## α-cristobalite SiO2(101) slab bearing 4.9 single silanols (≡Si-OH) per square nanometer of surface, gain peak (mostly the O-H stretch of OH bonded to Hf and Si) in the infrared difference spectrum (after less before, reacting groups only, field normal to the surface, 20 cm-1 line width) of the step O-H* + Hf(NEt2)4 → O-Hf(NEt2)3* + HNEt2, A_cell = 1.6 nm²
r²SCAN+rVV10 results
remark: such values missed their lab check in r2SCAN+rVV10; the product may have lower forms
harmonic wavenumber: 3685 cm-1